Simulation summary

1. amorphous SiO₂ with 4.1 OH/nm², band of the O-H stretch of weakly hydrogen-bonded OH bonded to Si (one mode per cell) at the reacting site before the step O-H* + (O)2MoCl3* → (O)3MoCl2* + HCl (earlier: MoCl5 binds at O-H and loses Cl as HCl, then the grafted group loses Cl as HCl to another O-H), 1.5 nm² surface cell: rev-vdW-DF2 (remark: not checked against measurements; one small patch, and a learned potential made the glass) IR intensity per cell with the field normal to the surface 50 km/mol